Simulation summary

RPBE run on diffusion of the pair of substitutional Al and a vacancy on Ni sites along the (110) twin boundary in MnP-type NiSi (remark: not checked against measurements) finished: defect formation energy at the boundary minus that of the same defect in bulk NiSi = -0.92 eV